- Sb on Si's site with added H near the interface of nitrided SiO2 on the polar faces of 4H-SiC, 3.1 Å into the 4H-SiC from interface 1 (4H-SiC Si face (0001), SiO$_2$ nitrided): r2SCAN meta-GGA (remark: one site in one model; its depth differs with its charge; not checked against measurements) ΔE$_b$ (positive if bound) with respect to H_i 4.9 Å deep in the 4H-SiC, E$_F$ = E$_{VBM}$(4H-SiC) 1.24 eV, binding energy (positive if bound) relative to interstitial H 4.9 Å into the 4H-SiC, Fermi level at mid-gap of 4H-SiC 2.55 eV, dissociation energy to interstitial H 4.9 Å inside the 4H-SiC, Fermi level at the bottom of the 4H-SiC conduction band 2.55 eV